At the DFT-r2SCAN level, Sr2ScPt4Zn3 (P-4m2) shows an imaginary part of the interband dielectric function at 3 eV of 9.8 and an imaginary part of the interband dielectric function at 5 eV of 6.3.

At the r2SCAN+rVV10 level, rucklidgeite (PbBi2Te4) (R-3m) shows a tellurium 5s occupation number per atom of 1.8, a barycentre of the filled part of the Te 5s band referenced to the valence band edge Ev of -10.80 eV, a tellurium 5p occupation number per atom of 4.4 and a barycentre of the filled part of the Te 5p band referenced to the valence band edge Ev of -2.28 eV.

At the DFT-r2SCAN level, Sr2Cu3AuGe4 (P-4m2, no. 115) shows a copper 3d occupation number per atom of 9.7, a band center ε_3d − EF of occupied Cu states of -3.27 eV, a gold 5d occupation number per atom of 9.6, a band center ε_5d − EF of occupied Au states of -5.16 eV, a germanium 4s occupation number per atom of 1.6 and a band center ε_4s − EF of occupied Ge states of -8.45 eV.

According to DFT-r2SCAN, Y2Ti3Sn4 (Pnma, no. 62) has a mean Bader atomic volume of yttrium of 16.9 Å³, a mean Bader atomic volume of titanium of 13.5 Å³ and a mean Bader atomic volume of tin of 32.4 Å³.